Simulation summary

Task: estimate the r²SCAN on HSE06 geometries result for the hydrogen–vacancy complex (Hᵢ–V_O) in zircon (ZrSiO₄) (charge -2, spin 1/2, about C1 symmetry, nucleus: Zr with 1 H at 1.87 Å and 6 O at 2.23 to 2.66 Å, with the most spin) (remark: not checked against measurements).
Answer: quadrupole coupling eQVzz/h of ⁹¹Zr -22.4 MHz